When CsBiSeTe (Pmm2, orthorhombic) is calculated with HSEsol, the calculated band gap is 0.39 eV.